We ran HSE06 on the point defect Al_Zn in Zn7MgSe8 (space group F-43m) (on the 24g position, fractional coordinates 0, 0.25, 0.25) and found that its (0/+) level relative to the valence band maximum is 2.47 eV and its (0/+) level's depth below the conduction band minimum is 0.02 eV.

We ran DD-RSH-CAM on interstitial O in Ba2Al2O5 (space group Imma) (remark: further charges may be stable; The perfect crystal gains by a distortion that a defect or a carrier set off in another calculation, so it is probably unstable at 0 K, and these numbers are for the undistorted form) and found that its (2-/-) level relative to the valence band maximum is 2.38 eV and its (2-/-) level's depth below the conduction band minimum is 3.22 eV.

We ran r2SCAN+rVV10 with HSE06 band edges on the point defect V_H in C8H7KO2S (space group P21/c) (at (0.34, 0.21, 0.29) on a 4e lattice site) and found that its (0/+) level relative to the valence band maximum is 1.91 eV, its (0/+) level's depth below the conduction band minimum is 2.40 eV, its (-/0) level relative to the valence band maximum is 3.76 eV and its (-/0) level's depth below the conduction band minimum is 0.55 eV.

When Al on Sn's site in MgBeSn2P4 (space group I-4) (site 2b at 0 0 0.5) is calculated with r2SCAN with HSE06 band edges (remark: further charges may be stable), the (-/0) level relative to the valence band maximum is 0.10 eV and the (-/0) level's depth below the conduction band minimum is 1.78 eV.

We ran HSE06 on the point defect Se_Br in Bi2TbO4Br (space group P4/mmm) (remark: 4f levels left out) and found that its (-/0) level relative to the valence band maximum is 1.08 eV and its (-/0) level's depth below the conduction band minimum is 1.19 eV.

When the point defect Vac_O in gurimite (barium orthovanadate) (Wyckoff position 6c at (0, 0, 0.33)) is calculated with r2SCAN with HSE06 band edges (remark: further charges may be stable), the (+/2+) level relative to the valence band maximum is 3.31 eV, the (+/2+) level's depth below the conduction band minimum is 2.08 eV, the (0/+) level relative to the valence band maximum is 3.75 eV and the (0/+) level's depth below the conduction band minimum is 1.64 eV.

We ran r2SCAN+rVV10 with HSE06 band edges on the point defect H_i in stannite-type HgCu2SiTe4 and found that its (-/+) level relative to the valence band maximum is 0.40 eV and its (-/+) level's depth below the conduction band minimum is 0.44 eV.

When Nb on In's site in InNbO4 (space group P2/c) is calculated with HSE06, the (+/2+) level relative to the valence band maximum is 3.58 eV, the (+/2+) level's depth below the conduction band minimum is 1.30 eV, the (0/+) level relative to the valence band maximum is 4.15 eV, the (0/+) level's depth below the conduction band minimum is 0.73 eV, the (-/0) level relative to the valence band maximum is 4.65 eV and the (-/0) level's depth below the conduction band minimum is 0.22 eV.

We ran r2SCAN with HSE06 band edges on the point defect V_Cd in Cd2Na3AsO6 (space group C2/m) and found that its (2-/-) level relative to the valence band maximum is 1.76 eV and its (2-/-) level's depth below the conduction band minimum is 1.20 eV.

When the point defect V_P in In2AgPSe2 (space group I-4m2) is calculated with HSE06 (remark: further charges may be stable), the (0/+) level relative to the valence band maximum is 0.85 eV and the (0/+) level's depth below the conduction band minimum is 0.01 eV.

We ran DD-RSH-CAM on the point defect V_Se in olivine-type Mg2GeSe4 (Wyckoff 8d, x = 0.17, y = 0.52, z = 0.25) (remark: further charges may be stable) and found that its (+/2+) level relative to the valence band maximum is 1.10 eV, its (+/2+) level's depth below the conduction band minimum is 1.82 eV, its (0/+) level relative to the valence band maximum is 1.13 eV and its (0/+) level's depth below the conduction band minimum is 1.79 eV.

We ran HSE06 on the point defect F_Se in Ga4HgP4Se (space group R3m) and found that its (-/+) level relative to the valence band maximum is 0.75 eV and its (-/+) level's depth below the conduction band minimum is 0.89 eV.

When a nearest-neighbor As_Ga–V_Ga pair in zinc-blende gallium monoarsenide (space group F-43m) is calculated with HSE06 (remark: As_Ga–v_Ga can rearrange into a lower defect), the (-/0) level relative to the valence band maximum is 0.28 eV, the (-/0) level's depth below the conduction band minimum is 1.07 eV, the (2-/-) level relative to the valence band maximum is 1.27 eV and the (2-/-) level's depth below the conduction band minimum is 0.08 eV.

When the point defect N_S in SnMgAg2S4 (space group P-42m) is calculated with HSE06, the (-/0) level relative to the valence band maximum is 0.75 eV and the (-/0) level's depth below the conduction band minimum is 0.85 eV.

We ran DD-RSH-CAM on the point defect V_Sb in wurtzite indium monoantimonide and found that its (0/+) level relative to the valence band maximum is 0.45 eV and its (0/+) level's depth below the conduction band minimum is 0.00 eV.

We ran DD-RSH-CAM on the point defect N_O in Na2LuMoO8P (space group Ibca) (Wyck. 16f, x/a = 0.04, y/b = 0.13, z/c = 0.77) (remark: further charges may be stable) and found that its (-/0) level relative to the valence band maximum is 4.23 eV and its (-/0) level's depth below the conduction band minimum is 3.96 eV.